Simulation summary

## InGaZnO4 (amorphous), Zn atom (neighbours O at 1.92, 1.93 and 2.01 Å; H at 1.66 Å; nearest metal Zn at 2.93 Å; 1.66 Å from the defect) at interstitial H (charge -1; as H on metal; nearest metals Zn at 1.7 Å, Zn at 1.7 Å, Ga at 2.8 Å, Zn at 3.4 Å and Ga at 3.5 Å)
LAK on r2SCAN geometries results
remark: such values missed their lab check; a learned potential made the glass; usually not the lowest form at this charge; includes a lasting rearrangement of the glass
⁶⁷Zn quadrupolar coupling constant C_Q: 10.3 MHz
η (EFG): 0.69